Computed values

| Crystal | System | Functional | Remark | Charge state with minimum formation energy at the GaN VBM [e] | Lowest-energy charge state with the Fermi level at the GaN CBM [e] |
|---|---|---|---|---|---|
| a Ga dangling bond (backed by three N) with added SH near the interface of Si3N4 on the polar faces of GaN | 0.6 Å into the GaN from interface 1, the Ga face, (0001), of GaN against Si3N4 | TASK | one site in one model; shallow levels aren't counted; a lower structure may be missing; the passivant also bonds to other atoms; a nearby site is lower; a lower state of another sort isn't counted; the defect moves or rebonds away from this site; the carrier is trapped on other atoms nearby; its depth differs with its charge | 1 | 0.00 |
| H_i near the SiO2/GaN(1-100) interface | 2.1 Å into the amorphous SiO2 from interface 1, bonded to 1 O at charge +1, bonded to 1 Ga at charge -1 | HISS | one site in one model; shallow levels aren't counted; its depth differs with its charge | 1 | -1 |